When RbHgBiBr6 in P312 is calculated with GGA-PBEsol (remark: doubtful), the hole effective mass (harmonic mean over directions) is 2.869 m₀.
When the (100) facet of Ca3 Zn1 in Pnma (11.8 Å film) is calculated with GGA-PBEsol, the DOS within ~0.2 eV of E$_F$ is 1.121 states/eV per atom.
When a neutral Zn-on-Mg antisite in Ca2Mg3Zn in R-3m (24-atom cell, from the pure elements) is calculated with BEEF-vdW (remark: doubtful: it includes the strain energy of another functional's geometry), the E$_{form}$ is -0.2 eV.
We ran PET-MAD-S 1.6 (machine-learned potential) on Al1 Ga2 Sr1 in Pnma and found that its lowest zone-centre optic mode frequency (negative when imaginary) is 54.74 cm-1.
We ran optB88-vdW on the (101) facet of Hf1 Si3 Ta4 in I4/mcm (11.3 Å film) (remark: doubtful: it includes the strain energy of another functional's geometry) and found that its γ$_{surf}$ is 2.1 J/m2.
We ran r²SCAN-L on Co5 Se8 in F$\bar{4}$3m and found that its calculated bandgap is 0.0 eV.
When Pb4 S4 Sn1 Te1 in I4mm is calculated with revTPSS, the calculated bandgap is 0.6 eV.
When a Ca$_\text{La}$ center (8-fold site) in La1 N2 O1 Ta1 in Pmc2$_1$ (1 in 8) is calculated with r²SCAN+D3(BJ), the calculated max. energy gap near E$_F$ is 1.302 eV and the calculated highest occupied to lowest unoccupied eigenvalue gap is 0.000 eV. As measured, undoped La1 N2 O1 Ta1 (phase not stated) has an optical gap of 2.0 eV (powder, diffuse reflectance onset).
We ran HSE06@PBE on S4 Se2 Sn3 in C2/m and found that its calculated bandgap is 1.6 eV.
When a W$_\text{Cr}$ center in Cr1 Hf2 N4 Ti1 in I$\bar{4}$m2 (1 in 4) is calculated with N12, the DOS within ~0.4 eV of E$_F$ is 0.466 states/eV per atom, the spin polarization near E$_F$ is 8.79 % and the maximum site-projected spin moment is 2.447 μ_B.
We ran r²SCAN on the (110) facet of Pd2 Rh1 V2 in I4/mmm (7.6 Å film) and found that its work function Φ is 4.6 eV.
When a Mo$_\text{Cd}$ center in CdCN$_2$ (cadmium cyanamide) in R$\bar{3}$m (1 in 8) is calculated with vdW-DF-C09 (remark: doubtful), the calculated max. energy gap near E$_F$ is 1.074 eV.